tetragonal CoPd₃Ni₄ (I4/mmm) by rVV10 → density of states within about 0.2 eV of the Fermi level 1.457 states/eV per atom, spin polarisation near the Fermi level -75.77 %, largest spin moment on one atom 1.972 μB, magnetocrystalline anisotropy (positive for an easy axis) 0.010 meV/atom, magnetocrystalline anisotropy per volume (positive for an easy axis) 0.128 MJ/m³, orbital moment of the most magnetic element 0.122 μB
tetragonal YTiPt₆ (P4/mmm), +2.25% shear strain between [110] and [001] by r²SCAN+SOC → density of states within about 0.2 eV of the Fermi level 0.494 states/eV per atom, energy relative to the unstrained cell 2.729 meV/atom, shear stress 2.428 GPa
tetragonal CoCuAl₂ (I4/mmm) by DFT-r2SCAN → density of states within about 0.2 eV of the Fermi level 0.466 states/eV per atom
orthorhombic Hf₂Zr₄FeSn₂ (Amm2) by rVV10 → density of states within about 0.2 eV of the Fermi level 1.074 states/eV per atom